First-principles data

Within HSEsol, the (11-20) surface of MgSc4AgZn2 [R-3m] (11.9 Å film) (remark: doubtful: it includes the strain energy of another functional's geometry) is found to have a specific surface energy of 1.42 J m⁻².

Within SevenNet-0 (machine-learned potential), Al incorporated on the Mg sublattice (Al_Mg) in Mg₆SiO₈ [Fm3̄m] (substituted fraction x = 1/12) is found to have a substitution energy E_sub of 1.77 eV.

Within HSE03, MoMgF₆ [C2/m] is found to have a largest on-site spin moment of 1.271 μB.

Within SCAN, an ultrathin sheet of ordered GeS₀.₅Se₀.₅ [Pmc2₁] (3 ML) (remark: doubtful) is found to have an electron affinity of 3.81 eV.